First-principles data

## structurally amorphous TiAl, quenched from the melt
LDA on PBEsol geometries results
remark: a learned potential made the glass
density of states at the Fermi level: 0.96 states/(eV atom)
energy above the P4/mmm crystal: 0.218 eV/atom

## amorphous In-Ga-Zn oxide (In:Ga:Zn = 2:1:3), In atom (bonded to 5 O and 1 H; to 6 O without the defect; 2.25 Å from the defect) at an O vacancy holding two H (charge +2; as one H on metal and a hydroxyl; the missing O was bonded to 1 In and 2 Zn; nearest metals Zn at 1.9 Å, In at 2.2 Å, Zn at 2.4 Å, In at 3.1 Å and Zn at 3.6 Å)
LAK on r²SCAN geometries results
remark: such values missed their lab check, which had only other elements; a learned potential made the glass
indium-115 quadrupolar coupling C_Q: -303 MHz

## bare Al(111), C atom (bonded to 3 H and C) of intact adsorbed EtSH, coverage 0.91 per nm²
RPBE ΔSCF on r²SCAN+rVV10 geometries results
remark: not checked against measurements; the hole is probably overscreened in this small cell
core-level C 1s binding-energy shift (relative to C bonded to 3 H and C in gaseous EtSH, after adding the adsorbate-free surface's work function): -1.17 eV

## amorphous In-Ga oxide (In:Ga = 3:1), In atom (neighbours O at 2.04, 2.06, 2.07 and 2.07 Å; nearest metal In at 3.42 Å; 2.53 Å from the defect) at an O vacancy (charge +1; the missing O was bonded to 2 In and 1 Ga; nearest metals Ga at 1.8 Å, In at 2.5 Å, In at 2.6 Å, Ga at 2.9 Å and In at 3.6 Å)
HSE06 on r²SCAN geometries results
remark: a learned potential made the glass; it may ionize in a larger cell; this form is never the stable one in HSE06
s-orbital spin population in the atom's PAW sphere: 0.004 electrons
p-projected spin density integrated over the atomic PAW sphere: 0.004 electrons
spin-up minus spin-down d occupation in the atom's PAW sphere: 0.004 electrons

## wurtzite ZnO with Be on 25% of the cation sites, stress-free, one quasi-random Zn36Be12O48 cell
r²SCAN results
remark: not checked against measurements
piezoelectrically stiffened longitudinal sound velocity along the c axis: 6.93 km/s

## Ru(0001)-(2×2) with 0.25 ML of O in hcp sites, C atom (bonded to 3 H and N; C-N 1.46 Å; one of 4 alike) of intact adsorbed HfCp(NMe2)3, areal coverage of 0.99 per square nanometer
PBEsol ΔSCF on r²SCAN+rVV10 geometries results
remark: not checked against measurements
C 1s core-level shift relative to C bonded to 3 H and N in gas-phase HfCp(NMe2)3, with the work function of the adsorbate-free surface added: -0.20 eV

## bulk MgF2 in P42/mnm, etch reaction MgF2(s) + 2 CH4(g) → Mg(CH3)2(g) + 2 HF(g)
r²SCAN+rVV10 results
energy of the overall reaction per atom removed: 8.64 eV

## MoHCp2 adsorbed on Si-terminated tetragonal MoSi2(112)
rev-vdW-DF2 results
net Bader charge of the adsorbate: -1.20 e
ΔΦ upon adsorption (1 adsorbate per 1.65 nm²): -0.37 eV
highest-frequency harmonic mode of the adsorbate: 3152 cm⁻¹

## titanium carbide (TiC) in Fm-3m, H hopping between interstitial positions, ignoring quantum-mechanical tunneling
RPBE + harmonic transition-state theory on rescaled r²SCAN geometries and vibrations results
remark: not checked against measurements; most of the impurity would be trapped at vacancies, so a measured diffusivity would be lower
common logarithm of the diffusion constant in m² s⁻¹ at 100 °C: -11.1
common logarithm of the diffusion constant in m² s⁻¹ at 400 °C: -9.0
common logarithm of the diffusion constant in m² s⁻¹ at 800 °C: -7.9
activation energy for diffusion from the Arrhenius slope at 400 °C: 0.37 eV
log₁₀[D₀/(m² s⁻¹)] at 400 °C: -6.2

## Ta(NH)Br adsorbed on the nitrogen-terminated (10-11) face of epsilon-phase TaN
rev-vdW-DF2 results
remark: this method missed its lab check
formation energy w.r.t. Ta(s) + HBr(g) + NH₃(g) + H₂(g): -3.34 eV

## the gas-phase dissociation MoCl5(AsH3)⁻ → MoCl5⁻ + AsH3
ωB97M-V//ωB97X-D3(BJ) results
remark: not checked against measurements; far from the other functionals
dissociation energy at 0 K: 0.22 eV

## amorphous MoO3 with 4.1 OH per nm² (a model of molybdenum's native oxide), full inhibitor layer of trimethoxy(propyl)silane (bound by Si(nPr)(OMe)3 → SiC5H13O2* + CH3O*), 1.46 nm² cell, 1.4 molecules per nm²
r²SCAN+rVV10 results
remark: this method missed its lab check on layers' densities and losses; not fully relaxed; one patch of a glass that a learned potential made; the reference surface relaxed to a lower form
mean reaction energy, ΔE_rxn, per molecule: -1.12 eV
ΔE_rxn for re-adsorbing the most weakly bound molecule: -1.35 eV

## rock-salt magnesium oxide, nearest-neighbor V_{Mg}–Na_{Mg} pair, ground-state structure at each charge state q
DD-r²SCAN results
remark: not checked against measurements
Ω_rel at q = 0: 7.8 Å3

## otherwise H-terminated Ge(001)-(2×1), reaction SiCl2(g) → SiCl2* (addition to dangling bonds; the Si atom bridges the two sites) at the two atoms of one dimer (bare Ge and bare Ge), 2.56 nm² slab cell
r²SCAN+rVV10 results
remark: not checked against measurements
reaction energy from separated reactants to product: -2.40 eV

## one Ti atom on defect-free freestanding single-layer 1T-PtS₂
rev-vdW-DF2 on r²SCAN+rVV10 geometries results
remark: not checked against measurements; may not be converged
permeation barrier across the sheet, referenced to the lowest-energy site: 2.29 eV

## surface reaction Al(CH₃CH(CH₂)CH₃)3(ads) + CoCl₂(ads) → Al(CH₃CH(CH₂)CH₃)3Cl(ads) + CoCl(ads) on Al/Co-terminated CoAl(110)
r²SCAN+rVV10//rev-vdW-DF2 results
remark: the same calculation in rev-vdW-DF2 missed its lab check; the energy of spin polarization is rev-vdW-DF2's; the program warned about an electronic state; may be too high, as its change with spin is borrowed; only an estimate, as no saddle converged; the slab's lower magnetic state isn't used; the top lies below the separated reactants or products
reaction barrier referenced to the separately adsorbed reactants: 0.10 eV